Calculated properties

r2SCAN run on Zr2Ni2Cu2GaAl (space group P-4m2) finished: ε′(633 nm) = 2.8, ε_2 at 633 nm = 15
r2SCAN run on Zn7Ag3 (space group C2/m) finished: elastic shear modulus = 28.1 GPa, Young's modulus E = 77.2 GPa, Poisson's coefficient ν = 0.37, density = 8.69 g cm⁻³, inverse volume compressibility = 101 GPa, A^U = 3.4
r2SCAN run on Fe2CaGe3 (space group Cmcm) finished: maximum sphere-projected spin moment = 2.28 μ_B, ΔE (lowest non-altermagnetic order minus lowest altermagnetic order) = -287 meV per magnetic atom
r2SCAN run on Hf7Pt3 (space group P63mc) finished: Fermi-level density of states g(E_F) in the presence of SOC = 0.86 per eV per atom, cohesive energy per atom with spin-orbit coupling (SOC) = 6.50 eV per atom